We ran DFT-HSE06 on a (101) film of Ti3RuZn2 (about 9 Å thick ({310} on the underlying cubic axes)) and found that its density of electronic states g(E) within roughly 0.2 eV on either side of the Fermi level is 0.474 states/eV per atom.
When the (10-10) surface of Hf2TiAl3 (P63/mmc) (9.2 Å film) is calculated with DFT-r2SCAN, the density of electronic states g(E) within roughly 0.2 eV on either side of the Fermi level is 0.918 states/eV per atom.